DFT results

formula; symmetry; case; functional; remark; result; experiment
rhombohedral KRhF6; R-3m, no. 166; -; SevenNet-l3i5 (machine-learned potential); -; bulk modulus 16 GPa; -
tetragonal In2AsBi(110) slab; I-42d, no. 122; film 9.2 angstroms in thickness; r2SCAN meta-GGA; -; electron affinity 3.93 eV; -
cubic TaNi5; F-43m, no. 216; neutral Ni antisite on the Ta site, 24-atom cell, Ni-rich growth conditions; HSE06 hybrid DFT; doubtful: it includes the strain energy of another functional's geometry; defect formation energy 0.33 eV; -
Y2RhNiAl; Imm2; (100) surface, 4.1 Å film; PET-OMat-S (machine-learned potential); -; surface energy 1.21 J/m²; -
monoclinic PtSeO3; P2_1/m, no. 11; -; r²SCAN+rVV10; -; mean distance from Pt to its 4 nearest neighbours 2.016 Å; -
PbSnSe2; R-3m; (11-20) surface, 10.6 Å film; HSE06 hybrid DFT; -; calculated band gap 0.00 eV; -
trigonal Zr3TiSb2As2; P3m1, no. 156; -; r2SCAN meta-GGA; -; "lattice constant a 3.889 Å; lattice constant c 13.18 Å"; -
Sn3PtS8; R-3m; sheet, 1 layer; TM; doubtful: it includes the strain energy of another functional's geometry; energy of formation -0.51 eV per atom; -
hexagonal W2MoN3(11-20) slab; P-6m2, no. 187; film 7.1 angstroms in thickness; PET-MAD-S 1.6 (machine-learned potential); -; surface energy 2.07 J/m²; -
tetragonal Sc5Sb4S(100) slab; I4/mmm, no. 139; film 6.0 angstroms in thickness; PET-MAD-S 1.6 (machine-learned potential); -; surface energy 1.16 J/m²; -
Cr2Ti4TaNbN8; C2/m; -; HSE06 hybrid DFT; -; net moment 0.28 μB per atom; -
monoclinic SrSnO3; P2_1/m, no. 11; H substitutional on O (site 2 of 3), substitution level 1/18; MS-B86bl; -; "calculated widest gap near the Fermi level 1.553 eV; calculated gap between filled and empty levels 0.602 eV"; undoped SrSnO3 (Pnma): band gap 3.93 eV
LaBi3Fe4O12; Pm; neutral Bi vacancy (site 2 of 3), 40-atom cell; DFT (PBEsol); doubtful: the moment doesn't fit the electron count, so bands are partly filled on this k-mesh; "density of states within about 0.4 eV of the Fermi level 0.513 states/eV per atom; spin polarisation near the Fermi level -52.91 %; net spin moment of the cell 25.59 μB; largest spin moment on one atom 2.832 μB"; -
tetragonal TaMo; P4mm, no. 99; neutral N at an interstitial site, simulation box of 24 atoms; DFT (PBEsol); -; density of states within about 0.4 eV of the Fermi level 0.532 states/eV per atom; -
tetragonal Cs4TeHI; I4mm, no. 107; neutral Cs vacancy (next to 2 H), simulation box of 35 atoms; DD-RSH-CAM; -; "net spin moment of the cell 1 μB; largest spin moment on one atom 0.260 μB"; -
trigonal Ru3Ir2Co; P-3m1, no. 164; -; r2SCAN meta-GGA; doubtful; energy of formation 0.09 eV per atom; -